Simulation summary

- MnPt2Zn8 (010) surface (space group Immm), 3.5 Å film: DFT (PBEsol) (remark: not the ground state) magnetic moment 0.37 μB per atom